Simulation summary

Compound, Symmetry, Functional, Shortest distance from Ta to another atom [Å]
M'-type YTaO4, -, r²SCAN, 1.873
LuTaO4, Pc, r²SCAN, 1.898